Computed values

When Ti6PtBi2 (P-62m) is calculated with r²SCAN, the plasma frequency is 1.67 eV, the rms Fermi velocity is 1.82 ×10⁵ m/s, the resistivity times mean free path is 36.2 ×10⁻¹⁶ Ω m², the lowest plasma frequency is 1.21 eV, the highest plasma frequency is 2.33 eV and the resistivity times mean free path along best axis is 18.6 ×10⁻¹⁶ Ω m².